Simulation summary

Sr8Cu3In4N5 (space group Immm, orthorhombic) by r2SCAN => formation energy -0.63 eV/atom
Chevrel-type CdMo6S8 by r2SCAN => formation energy -0.79 eV/atom
AuAl1.476In0.524 (space group Fm-3m), random alloy by r2SCAN => formation energy -0.39 eV/atom
bismuth oxide iodate (space group Pca2_1, orthorhombic) by r2SCAN+rVV10 => formation energy -0.86 eV/atom